crystal	symmetry	functional	result
La₄CaTe₅	I4/mmm	PET-MAD-S 1.6 (machine-learned potential)	G_Hill 21.92 GPa; Hill Young's modulus EH 57.81 GPa; single-crystal elastic constant C11 87.83 GPa; single-crystal elastic constant C12 64.71 GPa; single-crystal elastic constant C13 16.33 GPa; single-crystal elastic constant C33 109.7 GPa
PbIn₂HgI₃Cl	Cm	PET-OMat-S+D3(BJ) (machine-learned potential)	G_Hill 7.56 GPa; Hill Young's modulus EH 19.92 GPa; frequency of the highest optical mode at Γ in the computed cell 148.3 1/cm; energy relative to the composition-weighted average of HgIn₂PbCl₄ and HgIn₂PbI₄ in their C2/m forms -3.320 meV atom⁻¹; νH 0.318; longitudinal acoustic velocity (polycrystalline average) 2.125 km/s
Sc₈As₃Se₄	C2/m	PET-OMat-S (machine-learned potential)	G_Hill 44.24 GPa; Hill Young's modulus EH 111.2 GPa; νH 0.257
Y2Sc2Sb3Te	Cmmm	PET-OMat-S (machine-learned potential)	G_Hill 32.70 GPa; Hill Young's modulus EH 83.01 GPa; frequency of the highest optical mode at Γ in the computed cell 190.7 1/cm; energy relative to the composition-weighted average of Sc₄Sb₃Te and Y₄Sb₃Te in their Cmmm forms 31.08 meV atom⁻¹; νH 0.269; longitudinal acoustic velocity (polycrystalline average) 4.275 km/s